Crystal	System	Theory	Remark	Result
gas-phase protolysis transition state [IrF6···(CH3)2NNH2]‡ leading to Ir(CH3N(CH3)NH)F5 + HF	quartet path	ωB97X-D3(BJ)	-	length of the breaking Ir–F bond 2.51 Å; Mayer bond index of the breaking Ir···F bond 0.20; length of the breaking H–N bond 1.50 Å; Mayer bond index of the breaking H···N bond 0.17; bond-forming Ir···N distance 2.72 Å; forming-bond Ir-N Mayer BO 0.23
(100) surface of δ-ZnCl2	ligand transfer Cl* + Zn(C2H5)2 → C2H5* + ZnCl(C2H5), which hands C2H5 to a top Zn atom (originally bonded to 4 Cl), 1.82 nm² cell	ωB97M-V//r²SCAN+rVV10	r2SCAN+rVV10 missed its lab check on barriers; a lower path may exist; the saddle may be that of another motion	E(TS) − E(adsorbed state) 0.81 eV; energy of the TS referenced to the separated reactants 0.22 eV; Ea,rev (from an intermediate) 0.15 eV; effective activation energy Ea,eff (largest uphill climb from any state to a later one, desorption included) 1.13 eV
SiO2 on pseudomorphic Si0.75Ge0.25(001) with the in-plane lattice constant of Si	Si dangling bond (backed by two Si and one Ge, a model of the Pb1 centre) near the interface, 1.0 Å into the Si0.75Ge0.25 from interface 1, total charge 0, reaction: Si-H → bare Si + H on a nearby anion	RPBE + transition-state theory with a kT/h prefactor	one path at one site in one model; the same calculation in HSE06 missed its lab check	log10(kf/s⁻¹) with zero-point energy correction at 125 °C -20.6; log10(kf/s⁻¹) with zero-point energy correction at 400 °C -6.7; zero-point-corrected log10 of the reverse reaction rate in s⁻¹ at 125 °C 9.0; zero-point-corrected log10 of the reverse reaction rate in s⁻¹ at 400 °C 10.8
reaction Hf(N(CH3)2)3(NH3)(Cp)* → Hf(N(CH3)2)3(NH2)(Cp)* + H* on Hf/N-terminated HfN(100)	-	rev-vdW-DF2	this method puts whole depositions too far uphill	energy of reaction with all species adsorbed separately -1.59 eV
reduced-density amorphous InGaZnO4 (ρ = 4.75 g cm⁻³)	Zn atom (neighbours O at 1.91, 1.94, 2.02 and 2.12 Å; nearest metal Ga at 2.81 Å; 6.9 Å from the defect) at an O vacancy holding one H (charge 0; as H on metal; the missing O was bonded to 1 Ga and 2 Zn; nearest metals Ga at 1.7 Å, Zn at 2.8 Å, Zn at 2.8 Å, In at 3.0 Å and In at 3.6 Å)	HSE06 on r²SCAN geometries	a learned potential made the glass; this form is never the stable one in HSE06	s-like net spin within the atom's PAW radius 0.004 electrons; p-orbital spin population in the atom's PAW sphere 0.004 electrons; spin-up minus spin-down d occupation in the atom's PAW sphere 0.002 electrons
cubic diamond (C)	beryllium substitutional neighboring a magnesium substitutional (Be_C–Mg_C), charge 0, spin 1, about C3v symmetry, nucleus: Mg with 1 Be at 1.90 Å and 6 C at 2.00 to 2.18 Å, part of the defect, 2.0 Å from the atom with the most spin	HSE06	-	²⁵Mg NQCC -17.4 MHz; electric field gradient asymmetry parameter 0.00; Voronoi atomic spin population ρ 0.095 electrons; spin-up minus spin-down s occupation in the atom's PAW sphere -0.010 electrons; p-orbital spin population in the atom's PAW sphere 0.034 electrons; atomic d spin population ρd (PAW sphere) 0.036 electrons
a-InGaZnO (In:Ga:Zn = 4:1:1)	O atom (bonded to 3 In and 1 Zn; 2.95 Å from the defect) at an O vacancy holding one H (charge -1; as H on metal; the missing O was bonded to 1 In and 2 Ga; nearest metals Ga at 1.6 Å, In at 1.7 Å, Ga at 2.1 Å, In at 3.5 Å and In at 3.6 Å)	r2SCAN	not checked against measurements; a learned potential made the glass; it may ionize in a larger cell; metals trap two of the electrons, and in HSE06 such forms are almost never as stable as charge +1; without the cell's charged background, about 0.2 eV higher per unit of positive charge; with the core hole its sign may differ	initial-state contribution to the O 1s binding energy shift from the average over O atoms in the defect-free film 0.85 eV; O 1s BE shift (initial state only, same atom, defective minus pristine) -0.06 eV
a-HfAl2O5	one Ne atom, at one cell's lowest site, centred 2.43 Å from the nearest atom of the undisturbed glass, closest contact Ne to O 2.54 Å	rev-vdW-DF2 on r²SCAN+rVV10 geometries	not checked against measurements; a learned potential made the glass	E_sol (vs. free gas, < 0 if bound) 0.37 eV